Calculated properties

According to RPBE, H2O adsorbed on Ir(111), with a quarter layer of O in fcc hollows (2×2) (coverage 0.98 per nm², intact) has a shortest bond from adsorbate O to surface Ir of 2.37 Å.